First-principles data

With optB88-vdW//rev-vdW-DF2, we obtain for adsorbed SiClOCH(CH2N(CH3)2)(CH3) on the Si-terminated NiSi2(111) surface (remark: the same calculation in rev-vdW-DF2 missed its lab check) a formation energy (against CH4(g), NH3(g), H2O(g), SiH4(g), HCl(g) and H2(g)) of 1.84 eV.
With optB88-vdW//rev-vdW-DF2, we obtain for CCHCHCHCHO on Rh(211) (remark: the same calculation in rev-vdW-DF2 missed its lab check) a formation energy relative to CH4(g), H2O(g) and H2(g) of 4.22 eV.
Calculations on Ru(dmbd) adsorbed on Ru(10-11) (dmbd: 2,3-dimethylbutadiene) with rev-vdW-DF2 (remark: this method missed its lab check) yield an E_form (ref. Ru(s), CH4(g), H2(g)) of 4.10 eV.
Calculations on Mo(C2H5)F3 on Mo(110) with RPBE//rev-vdW-DF2 (remark: the same calculation in rev-vdW-DF2 missed its lab check) yield an E_form using solid Mo and CH4, HF and H2 gases as references of -0.43 eV.
With r²SCAN, we obtain for an O vacancy near the interface of amorphous SiO2 on amorphous InGaZnO4 (model 2) (5.2 Å into the amorphous InGaZnO4 from interface 1, at a site bonded to 1 Ga + 1 In + 2 Zn, Fermi level at the VBM of amorphous InGaZnO4, against O2 molecules) (remark: one site in one model; a nearby site is lower; a lower state of another sort isn't counted; not converged with the cell's size; a lower structure may be missing; not checked against measurements) an E_form(q = +2) of 0.44 eV.
Calculations on F_i in a-In-Ga-Zn-O (In:Ga:Zn = 1:1:2) (site of a threefold-coordinated fluoride anion at charge -1, F bound to Zn at 1.98 and 2.04 Å and In at 2.46 Å, E_F at the bottom of the conduction band, ½F2 reference) with HSE (remark: a learned potential made the glass; not checked against measurements; one site in one model) yield an E_form, charge state -1 of -3.50 eV.
Calculations on Al(CH3CH(CH2)CH3)/Al3Sc(111) (Al/Sc-terminated) with optB88-vdW//rev-vdW-DF2 (remark: the same calculation in rev-vdW-DF2 missed its lab check) yield an E_form (ref. Al(s), CH4(g), H2(g)) of 1.67 eV.
Calculations on O_i in a-In-Ga-Zn-O (In:Ga:Zn = 2:3:1) (site forming a peroxide in charge state 0, one O bonded to Ga (1.94 Å) and In (2.12 Å), the other to Ga (2.00 Å) and In (2.61 Å), Fermi level at the CBM, relative to ½O2) with HSE06 (relaxed in HSE06) (remark: a learned potential made the glass; not checked against measurements, and a related check on crystals missed; one site in one model; includes a lasting rearrangement of the glass) yield an E_form, charge state -1 of -0.14 eV and an E_form, charge state -2 of -1.87 eV.